Computed values

crystal; case; method; remark; wave number (harmonic) [1/cm]
OH-terminated α-cristobalite SiO₂(101) with 4.9 single Si-OH groups per nm²; gain peak (mostly the O-H stretch of hydrogen-bonded OH bonded to Mo and Si) in the infrared difference spectrum (after less before, reacting groups only, field normal to the surface, 20 cm-1 line width) of the step Mo(CO)6 → Mo(CO)5* + CO, 1.6 nm² cell; r2SCAN+rVV10; "such values missed their lab check in r2SCAN+rVV10; the product may have lower forms"; 3531